Calculated properties

* amorphous In-Ga-Zn oxide (In:Ga:Zn = 4:1:1), In atom (with a share of the trapped electrons; neighbours O at 2.12, 2.15 and 2.21 Å; nearest metal In at 2.99 Å; 1.71 Å from the defect) at an O vacancy with one H 4.0 Å away (charge -1; as H on metal; the missing O was bonded to 4 In; the metals nearest to the vacant site are In at 1.7 Å, In at 1.9 Å, In at 2.0 Å, Zn at 3.7 Å and Ga at 3.8 Å): r²SCAN ΔSCF (remark: not checked against measurements; a learned potential made the glass; metals trap two of the electrons, and in HSE06 such forms are almost never as stable as charge +1; without the cell's charged background, about 0.2 eV higher per unit of positive charge) XPS chemical shift ΔEb of the In 3d level relative to its mean in the defect-free film -0.16 eV
* isolated Au adatom at the A-type step (square microfacet) of Ru(0001): transition-state theory on r²SCAN+rVV10 with PBEsol's prefactor (remark: this method missed its lab check on barriers; the slab's magnetism may be an artefact) step-down hop rate per path at 25 °C 8.5e+06 s⁻¹, step-down hop rate per path at 100 °C 9.3e+07 s⁻¹, step-down hop rate per path at 250 °C 1.4e+09 s⁻¹, step-down hop rate per path at 400 °C 6.3e+09 s⁻¹
* α-cristobalite SiO₂(101) surface with 4.9 single silanol groups/nm², reaction O-H* + SiH3Me → O-SiH2Me* + H2 (first ligand exchange), simulation box cross-sectional area: 1.63 nm2: RPBE//r²SCAN+rVV10 (remark: r2SCAN+rVV10 missed its lab check on barriers) transition-state energy above the adsorbed reactants 1.66 eV, energy of the activated complex with the isolated reactants taken as zero 1.78 eV, reverse barrier from the adsorbed products 2.27 eV, effective activation barrier E_eff (maximum height of any state above any preceding state, desorption included) 1.78 eV
* H₂O₂ oxidation of the Si-Si bond in SiH₃-SiH₃, a cluster model of silicon, in water, microsolvated by 4 additional H2O, c(etchant) = 1 mol/L, oxidation in multiple steps: PBE0-D3(BJ)/SMD//B3LYP-D4 (remark: this method missed its lab check; the change with temperature is unreliable) lg(k/s⁻¹) per bond from Eyring theory at 80 °C and c(etchant) = 1 mol/L -4.9
* gaseous AlH2(NMe3), name: dihydrido(trimethylamine)aluminium: binary-encounter-Bethe (BEB) theory on Hartree-Fock orbitals with an ωB97M-V threshold (remark: this method missed its lab check) maximum total electron-impact ionization cross section 14.6 Å²
* pristine hexagonal La₂O₃(0001), C atom (bonded to O and Mo, and to La of the surface) of intact adsorbed Mo(CO)6, surface concentration Γ = 0.83 nm⁻²: r²SCAN ΔSCF on r²SCAN+rVV10 geometries (remark: its lab check passed, but had no case like this; a bond of the surface opens; a little less sure, as it converged slowly) BE(C 1s) relative to E_vac of the surface prior to adsorption (single-line experimental calibration) 290.93 eV
* 4H-SiC, O_C-Mg_Si pair, 4H polytype, charge 0, on the Si site with 4 C at 1.88 to 1.89 Å and the C site with 4 Si at 1.88 to 1.90 Å, atom: O with 3 Si at 1.91 to 1.92 Å and 1 Mg at 2.12 Å, part of the defect: HSE06 ΔSCF on r²SCAN geometries (remark: such values missed their lab check) O 1s XPS chemical shift vs. O on the C site (q = +2) -0.81 eV
* amorphous oxide with a metal composition of In:Ga:Zn = 2:1:1, O atom (bonded to 2 In, 1 Ga and 1 Zn; 2.78 Å from the defect) at an O vacancy holding one H (charge -1; as H on metal; the missing O was bonded to 1 Ga and 2 Zn; nearest metals Zn at 1.6 Å, Ga at 1.6 Å, Zn at 2.6 Å, Zn at 2.7 Å and Zn at 3.4 Å): LAK on r²SCAN geometries (remark: such values missed their lab check; a learned potential made the glass; it may ionize in a larger cell; metals trap two of the electrons, and in HSE06 such forms are almost never as stable as charge +1; the sign means little, as η is near 1) oxygen-17 quadrupolar coupling C_Q -3.52 MHz
* structurally rearranged model of a-Si₃N₄ with F and NH species, one impact of a neutral 5 eV O atom, at normal incidence onto a 0 K slab, aimed 0.1 Å from the highest Si, flight line 0.69 Å from F (0.6 Å above the top) and 0.10 Å from Si (0.8 Å below the top), depth below the top host atom, heights above it negative: r²SCAN molecular dynamics (remark: the total energy wasn't well conserved; one trajectory, not a mean; a learned potential made the glass) slab kinetic energy at 67.2 fs 1.86 eV, slab kinetic energy at 70.2 fs 2.70 eV, slab kinetic energy at 121.2 fs 2.43 eV, slab kinetic energy at 143.7 fs 2.48 eV, slab kinetic energy at 181.2 fs 3.70 eV, slab kinetic energy at 257.7 fs 2.99 eV
* (110) surface of copper, initially bare, with 16.7 sulfur atoms added per square nanometer, recoil ejection of S from the surface, outermost S atom with 4 S-Cu bonds to the surface, recoil along the outward surface normal, 0.72 nm² cell, 0 K: r²SCAN molecular dynamics (remark: this method missed its lab check on differences between elements' cohesive energies) minimum recoil kinetic energy needed to escape the surface 5.58 eV, threshold recoil energy normalized to the frozen-atom removal energy 1.09
* bare anatase TiO2(101), Ti atom (bonded to 4 Cl, and to 2 O of the surface) of intact adsorbed TiCl4, coverage 0.86 per nm²: r²SCAN ΔSCF on r²SCAN+rVV10 geometries (remark: not checked against measurements; less sure for a transition metal in a compound) Ti 2p3/2 core-level shift with respect to Ti bound to 4 Cl atoms in gaseous TiCl₄ -1.58 eV, initial-state contribution to the titanium 2p3/2 chemical shift from titanium with 4 bonded chlorine neighbours in TiCl₄ vapour 0.17 eV, screening contribution to the Ti 2p3/2 binding energy shift with respect to Ti bound to 4 Cl atoms in gaseous TiCl₄ -1.75 eV
* amorphous oxide with a metal composition of In:Ga:Zn = 10:1:1, H atom (neighbours In at 1.75 Å (which has 5 O); nearest O at 2.72 and 2.82 Å) at an O vacancy holding one H (charge -1; as H on metal; the missing O was bonded to 4 In; nearest metals In at 2.0 Å, In at 2.5 Å, In at 2.5 Å, Ga at 2.7 Å and In at 3.2 Å): r2SCAN (remark: such values missed their lab check, which had only other elements; a learned potential made the glass; it may ionize in a larger cell; metals trap two of the electrons, and in HSE06 such forms are almost never as stable as charge +1; includes a lasting rearrangement of the glass) ²H C_Q 0.057 MHz, EFG tensor asymmetry 0.03